First-principles data

We ran transition-state theory on optB88-vdW//r2SCAN+rVV10 on the reaction [C8H17O3P]H* + MoCl5 → [C8H17O3P]MoCl4* + HCl at a full inhibitor layer of octylphosphonic acid (bound by OctPO3H2 → PC8H18O3* + ½ H2; 5.0 per nm²), less one molecule per cell, on clean (100) surface of TiN (1.78 nm² periodic slab, gas held at 10 Pa) (remark: not checked against measurements; an unconfirmed saddle; each molecule is taken to wait as the bound ion; the adsorbed precursor is ionized, so this holds only at about one per cell; the separated products may be too high; with estimated vibrations) and found that its log10 of the net rate per site in s⁻¹, ignoring competing reactions (250 °C) is -5.5, its log10 of the net rate per site in s⁻¹, ignoring competing reactions (400 °C) is -3.6 and its log10 of the net rate per site in s⁻¹, ignoring competing reactions (550 °C) is -3.3. When the reaction Ge-H* + MoCl5 → Ge-Cl* + MoHCl4 on 2×1-reconstructed Ge(100) with both atoms of each dimer terminated by one H apiece (1.28 nm² periodic slab, gas held at 10 Pa) is calculated with transition-state theory on optB88-vdW//r2SCAN+rVV10 (remark: r2SCAN+rVV10 missed its lab check on sticking probabilities; a lower path may exist; an electron probably moves on adsorption; with estimated vibrations), the log10 of the net rate per site in s⁻¹, ignoring competing reactions (150 °C) is 3.2, the log10 of the net rate per site in s⁻¹, ignoring competing reactions (250 °C) is 2.4, the log10 of the net rate per site in s⁻¹, ignoring competing reactions (350 °C) is 1.9 and the log10 of the net rate per site in s⁻¹, ignoring competing reactions (450 °C) is 1.6.